- GaN (gallium nitride), nickel interstitial, charge +2, spin 1, about C3v symmetry, nucleus: Ga with 4 N at 1.94 to 1.99 Å, 3.79 Å from the atom with the most spin, mean of 3 alike: DD-PBE0 on HSE06 geometries quadrupole coupling eQVzz/h of ⁶⁹Ga 10.2 MHz, net spin on the atom (in its Voronoi cell) 0.003 electrons
- β-gallium oxide, gallium vacancy, charge 0, spin 1/2, on the Ga site with 4 O at a mean 1.84 Å, about C1 symmetry, nucleus: Ga with 5 O at 1.87 to 2.08 Å, part of the defect, 3.19 Å from the atom with the most spin: HSE06 hybrid DFT (remark: this charge is never the stable one) quadrupole coupling eQVzz/h of ⁶⁹Ga -27.0 MHz, field-gradient asymmetry η 0.89, net spin on the atom (in its Voronoi cell) -0.001 electrons, net p spin on the atom (in its PAW sphere) -0.001 electrons
- InGaZnO$_{4}$ (IGZO) (P2/m), nitrogen incorporated on the oxygen sublattice paired with lithium incorporated on the zinc sublattice, Ga and Zn ordered in rows, charge +3, spin 1/2, on the O site with 2 Ga and 2 Zn at a mean 1.99 Å, about C1 symmetry, nucleus: Ga with 5 O at 1.84 to 2.11 Å, 2.67 Å from the atom with the most spin: HSE06 hybrid DFT quadrupole coupling eQVzz/h of ⁶⁹Ga 28.4 MHz, field-gradient asymmetry η 0.63, net spin on the atom (in its Voronoi cell) 0.007 electrons, net s spin on the atom (in its PAW sphere) 0.003 electrons, net p spin on the atom (in its PAW sphere) 0.003 electrons, net d spin on the atom (in its PAW sphere) 0.003 electrons